Computed values

Crystal  Space group  System  Functional  Direction-averaged surface stress (tensile positive) [N/m]
Nb2GeSiSb2  P-4m2  (001) surface, ending in Sb over Nb  DFT (r2SCAN)  2.3
Pt2Nb(001)  Immm, #71  top layer Pt, then Nb  DFT (r2SCAN)  2.9
Sn5Rh3Tb2(100)  Cmc2_1, #36  top layer Sn5Rh3Tb2, then Sn5Rh3Tb2  DFT (r2SCAN)  2.1
Ga2Ca5Sb6(010)  Pbam, #55  top layer a half-occupied layer of Ca, then Ca and Sb  r²SCAN+rVV10  0.4
VHfLa2N5(100)  Cmc2_1, #36  top layer VHfLa2N5, then VHfLa2N5  DFT (r2SCAN)  0.1
Sn6Ru4Y(001)  I-42m, #121  top layer 2 Sn, then 2 Ru  DFT (r2SCAN)  0.6
PbMgNa2(10-11)  P6_3/mmc, #194  top layer Na, then NaMg  DFT (r2SCAN)  0.3
Fe2TlS2(150)  Cmcm, #63  top layer S, then TlFe2  DFT (r2SCAN)  0.2
Au4Ca3Sr3(010)  Amm2, #38  top layer a half-occupied layer of Ca, then Sr  DFT (r2SCAN)  0.6
Hf3Ge(110)  P4_2/n, #86  top layer 2 Hf, then HfGe  DFT (r2SCAN)  0.6
AgNH3Br(100)  P2_1/m, #11  top layer Br, then 2 H  r²SCAN+rVV10  0.1
AuAg3S2(02-21)  R32, #155  top layer S, then Ag  DFT (r2SCAN)  0.3
IrTiSi(100)  Pnma, #62  top layer Ti, then Ir  DFT (r2SCAN)  -2.6
anti-CdI2-type dititanium oxide(10-10)  P-3m1, #164  top layer a half-occupied layer of O, then Ti  DFT (r2SCAN)  1.6
IrAlBiO6(10-10)  P-31c, #163  top layer a half-occupied layer of Bi2O4, then AlIr  DFT (r2SCAN)  -0.7
double perovskite OsLa2LiO6(001)  -  top layer a half-occupied layer of La2O2, then 2 O, LiOs, 2 O, La2O2 and 2 O  DFT (r2SCAN)  1.1